Compound & Space group & System & Theory & Remark & Result \\
\hline
4H-carborundum & - & B–Mg defect pair (B(C)–Mg(Si)), C_h plus Si_h, net spin 0 μB at charge +3, 1 μB at charge +2, metastable at charge +2 & r2SCAN & it has rearranged away from the named sites; the same atoms are lower as another defect; one charge is never the lowest (negative U); one charge would lose its carrier to a band; this method missed its lab check & transition level above valence band (+3/+2) -0.26 eV; transition level below conduction band (+3/+2) 2.87 eV \\
monoclinic zirconium oxide & P2₁/c & Te-for-O substitution (Te(O)), charge +2, on the O site with 3 Zr at 2.05 to 2.16 Å, atom: Te with 3 O at 2.17 to 2.64 Å and 7 Zr at 2.63 to 3.62 Å, part of the defect & PBEsol ΔSCF on r²SCAN geometries & such values missed their lab check, which had only other elements & core-level Te 3d binding-energy shift (relative to Te on O's site at charge 0) 2.18 eV \\
α-aluminium oxide & - & Co-for-Al substitution (Co(Al)), spin magnetic moments of 1 and 0 μB in charge states +1 and 0, respectively & HSE06 & such barriers missed their lab check, and real ones can be far lower & classical capture barrier from the configuration-coordinate curves (hole capture at charge 0) 0.02 eV; Marcus capture barrier (hole capture at charge 0) 0.01 eV \\
tetragonal hafnium orthosilicate (HfSiO₄) & I4₁/amd & Ge-for-Hf substitution (Ge(Hf)), charge +1, spin 1/2, about C1 symmetry, nucleus: O with 1 Si at 1.64 Å and 2 Hf at 2.15 to 2.24 Å, 2.53 Å from the atom with the most spin & HSE06 & - & net p spin on the atom (in its PAW sphere) 0.097 electrons \\
gaseous MgCl(NMe2) & - & name: chloro(dimethylamido)magnesium & G0W0@ωB97X-D3(BJ)//ωB97X-D3(BJ) & - & binding energy of occupied level 1 (counted from the highest, with levels of like energy grouped) 8.1 eV \\
Nb_2 on α-cristobalite SiO₂(101) with 4.9 F/nm² & - & lowest-energy structure found, unreacted with the surface & PBEsol & the same calculation in r2SCAN+rVV10 missed its lab check; rests on an intact structure that is metastable against reacting with the surface; the program warned about an electronic state; the flat form isn't level & binding energy per atom against free atoms (positive if bound) 3.21 eV \\
amorphous GaZnO_x (Ga/Zn = 1/5) & - & Zn atom (bonded to 3 O; to 4 O without the defect; 2.83 Å from the defect) at an O vacancy holding one H (charge +1; as H on metal; the missing O was bonded to 1 Ga and 3 Zn; nearest metals Ga at 1.8 Å, Zn at 2.1 Å, Zn at 2.6 Å, Zn at 2.8 Å and Ga at 3.2 Å) & r2SCAN & such values missed their lab check; a learned potential made the glass & quadrupole coupling C_Q of ⁶⁷Zn 59.1 MHz; field-gradient asymmetry η 0.29 \\
amorphous InZnO_x (In/Zn = 2/1) & - & O atom (neighbours In at 2.04 Å (which has 6 O), In at 2.05 Å (5 O), In at 2.11 Å (5 O)), pristine, quenched model 8, 1 eV broadening, energies calibrated against the measured ZnO peak & r²SCAN with a full core hole & such values missed their lab check; a learned potential made the glass & onset of the O K-edge absorption (where the cross-section reaches 0.25 Mb) 531.56 eV; centroid of the O K-edge absorption (over 528 to 548 eV) 538.26 eV; peak energy of the O K-edge absorption (1st of 2 peaks) 533.0 eV; peak energy of the O K-edge absorption (2nd of 2 peaks) 536.5 eV \\
CF₂CCHC(CF₂)O(ads) → CFCCHC(CF₂)O(ads) + F(ads) on Al/Cu-terminated θ-CuAl₂(101) & - & - & optB88-vdW//rev-vdW-DF2 & the same calculation in rev-vdW-DF2 missed its lab check & activation barrier from the adsorbed reactant 0.40 eV \\
beta-gallia & C2/m & Al–Hf defect pair (Al(Ga)–Hf(Ga)), charge +1, on the Ga site with 6 O at 1.94 to 2.07 Å, atom: O with 1 Ga at 1.86 Å, 1 Al at 1.92 Å and 1 Hf at 2.02 Å, 1.9 Å from the defect & PBEsol ΔSCF on r²SCAN geometries & such values missed their lab check & core-level O 1s binding-energy shift (relative to the same site in the perfect crystal) 0.66 eV; core-level O 1s binding-energy shift (relative to the mean over O's sites in the perfect crystal) 0.44 eV \\
monoclinic hafnium dioxide & P2₁/c & Sc–vacancy defect pair (Sc(Hf)–V(O)), O site, CN = 4 (Hf), d_avg = 2.20 Å, M = 1 μB (q = 0), 0 μB (q = -1), metastable at q = 0 & HISS & the host also self-traps holes; such values missed their lab check & vertical emission energy if radiative (hole capture at charge -1) 3.60 eV; vertical photoionization energy (hole release from charge 0) 5.70 eV \\
diamond cubic elemental silicon & Fd-3m & In–Cr defect pair (In(Si)–Crᵢ), charge +1, spin 2, about Cs symmetry, nucleus: Si with 3 Si at 2.34 to 2.36 Å, 1 In at 2.67 Å and 1 Cr at 2.71 Å, 2.71 Å from the atom with the most spin, mean of 2 alike & HSE06 & - & net spin on the atom (in its Voronoi cell) -0.040 electrons; net s spin on the atom (in its PAW sphere) -0.005 electrons; net p spin on the atom (in its PAW sphere) -0.025 electrons; net d spin on the atom (in its PAW sphere) 0.001 electrons \\